CuLuS₂ in P6₃mc / r2SCAN / magnetic moment: 0.00 Bohr magnetons per atom
HgSi₂H₆ in P2₁/c / r²SCAN+D4 / magnetic moment: 0.00 Bohr magnetons per atom
FeNaS₂ in Pbca / r2SCAN / magnetic moment: 0.00 Bohr magnetons per atom
Bi₃Mg₄Cs in P4/mmm / PBE / magnetic moment: 0.00 Bohr magnetons per atom
Tm2Rh3Cu in R-3m / r2SCAN (remark: 4f moments left out) / magnetic moment: 0.00 Bohr magnetons per atom
S₃O₃F₁₀ in P1 / r²SCAN+D4 / magnetic moment: 0.00 Bohr magnetons per atom
EuLuAgS3 in C2/m / r2SCAN (remark: the magnetic order is undecided) / magnetic moment: 0.00 Bohr magnetons per atom
NiCsI₃ in Pm3̄m / r²SCAN+rVV10 / magnetic moment: 0.00 Bohr magnetons per atom
AlCuGeSe₄ in I4̄ / HSE06 / magnetic moment: 0.00 Bohr magnetons per atom
TiSrSiO₅ in C2/c / r2SCAN / magnetic moment: 0.00 Bohr magnetons per atom
InMnLa in Imma / r2SCAN / magnetic moment: 0.00 Bohr magnetons per atom
MgEu₂Cl₆ in P3̄ / r2SCAN / magnetic moment: 1.56 Bohr magnetons per atom
Na2Ba2V3F12 in R3 / r²SCAN+U (remark: the magnetic order is undecided) / magnetic moment: 0.16 Bohr magnetons per atom
NiFeSiP in P2₁/m / r2SCAN / magnetic moment: 0.00 Bohr magnetons per atom
PrKP₄O₁₂ in P2₁ / r2SCAN (remark: 4f moments left out) / magnetic moment: 0.00 Bohr magnetons per atom
InAg₃Cs₂Te₄ in P4₂/mcm / r²SCAN+rVV10 / magnetic moment: 0.00 Bohr magnetons per atom
ordered Na₀.₅Li₀.₅NiO₂ in C2/m / r²SCAN+U / magnetic moment: 0.00 Bohr magnetons per atom
LaTeF in Pnma / r2SCAN / magnetic moment: 0.00 Bohr magnetons per atom
Ag₂Se in Fm3̄m / HSE06 / magnetic moment: 0.00 Bohr magnetons per atom
MgAg3Ga2 in P-3m1 / PBE / magnetic moment: 0.00 Bohr magnetons per atom
LaCo2Ni2B4 in P-4 / PBE / magnetic moment: 0.00 Bohr magnetons per atom
WCl₄ in C2 / r²SCAN+U+rVV10 / magnetic moment: 0.00 Bohr magnetons per atom
ZrAc₂MgO₆ in C2/m / r2SCAN / magnetic moment: 0.00 Bohr magnetons per atom
CdAuZr in P6̄2m / r2SCAN / magnetic moment: 0.19 Bohr magnetons per atom